First-principles data

Task: estimate the transition-state theory on optB88-vdW//r2SCAN+rVV10 (no better than guessing on published processes) result for the initial uptake of HfCl4 after the inhibitor (dimethylamino)trimethylsilane (100 Pa; a layer with a one-molecule gap in each cell wherever it stays, which leaves bare Al2O3 with none) on bare Cu(111) versus bare amorphous Al2O3 (under 10 Pa of precursor) (remark: r2SCAN+rVV10 missed its lab check on sticking probabilities; first steps on ideal surfaces, not a film's selectivity; one patch of a glass that a learned potential made; the limits are for a further step that takes 1 s or no time; this approach missed its lab check on selectivity; uptake on bare Al2O3 may be too high).
Answer: lower limit of log10 of the uptake rate on Cu(111) over that on bare Al2O3 (150 °C) -8.1, lower limit of log10 of the uptake rate on Cu(111) over that on bare Al2O3 (250 °C) -9.6, lower limit of log10 of the uptake rate on Cu(111) over that on bare Al2O3 (350 °C) -10.6, upper limit of log10 of the uptake rate on Cu(111) over that on bare Al2O3 (150 °C) 0.0, upper limit of log10 of the uptake rate on Cu(111) over that on bare Al2O3 (250 °C) 0.0 and upper limit of log10 of the uptake rate on Cu(111) over that on bare Al2O3 (350 °C) 0.0